DFT (r2SCAN) gives Ag1 C2 O6 Rb2 in C2/m, monoclinic an electron band mass of 0.59 m_0.